DFT results

formula; space group; case; functional; ¹⁷O HFC principal value Aii (lowest in magnitude) [MHz]; oxygen-17 hyperfine interaction tensor eigenvalue with the middle absolute value [MHz]; largest-magnitude principal value of the ¹⁷O hyperfine tensor [MHz]; core correction A1c to the ¹⁷O Fermi-contact hyperfine coupling [MHz]
theta-alumina; C2/m, #12; vacancy–vacancy defect pair (V(O)–V(O)), charge -1, spin 1/2, on the O site with 3 Al at a mean 1.83 Å and the O site with 3 Al at a mean 1.79 Å, about C1 symmetry, nucleus: O with 3 Al at 1.79 to 1.87 Å, 4.2 Å from the atom with the most spin; DFT-HSE06; -35.3; -35.8; -44.3; 1.39
monoclinic HfO2; P21/c; F on O's site next to Ti on Hf's site, charge 0, spin 1/2, on the O site with 3 Hf at a mean 2.08 Å, about C1 symmetry, nucleus: O with 1 Ti at 2.00 Å and 2 Hf at 2.04 to 2.11 Å, 2.0 Å from the atom with the most spin; DFT-HSE06; 2.36; 5.59; 5.94; -0.76